According to r2SCAN, CsMo2Cl7 (P21/m, no. 11) has a magnetic moment of 0.6 μB per atom.
At the r2SCAN level, half-Heusler TiRuSb (F-43m) shows a volume of 19 Å³ per atom.
According to r2SCAN, LiFe5S8 (R-3m, no. 166) has a volume of 18 Å³ per atom.
According to LDA, Li4In (R-3m, no. 166) (compare: mixture) has a volume in LDA of 16.82 Å³ per atom and a formation energy in LDA of -0.262 eV per atom.
According to r2SCAN, Ba4Bi2O9 (P-3m1) has a magnetic moment of 0.0 μB per atom.
According to r2SCAN, Pd2PtAu (R-3m, no. 166) has a shear modulus of 50 GPa and a Young's modulus of 138 GPa.
According to BEEF-vdW, Ti2SnB (R-3m, no. 166) has a density of 6.08 g/cm³ and a states at Fermi level of 0.50 per eV per atom.
At the r²SCAN+D4 level, PN4H8I (P4/nbm) shows a formation energy of -0.5 eV per atom.
According to r2SCAN, Sr4Ru3O12 (R-3, no. 148) has a largest atomic moment of 1.41 μB, a magnetisation of 0.10 T, a size of the spin polarisation at Fermi level of 100 % and a lead of parallel spins over the best other order of -89 meV per magnetic atom.
According to r2SCAN, NaPbP2Se6 (P21) (no spin) has a formation energy of -0.4 eV per atom.
At the PBE level, potassium cadmium fluoride (Im-3, no. 204) shows a formation energy of -2.4 eV per atom.
According to r2SCAN, BaPd (Cmcm, no. 63) has a density of 6.61 g/cm³, an energy above competing phases of 9 meV/atom, a cohesive energy of 3.65 eV/atom and a states at Fermi level of 0.14 per eV per atom.
According to r²SCAN+U, Cs2NiF5 (P4/mmm) has a largest atomic moment of 0.91 μB, a magnetisation of 0.00 T and a lead of parallel spins over the best other order of -65 meV per magnetic atom.
According to r²SCAN+rVV10, OsPS (P21/c) has a formation energy of -0.6 eV per atom.
At the r²SCAN+U level, cubic cesium manganese fluoride shows a magnetic moment of 0.0 μB per atom.
At the HSE06 level, K2C7N10 (P1, no. 1) shows a calculated band gap of 2.8 eV.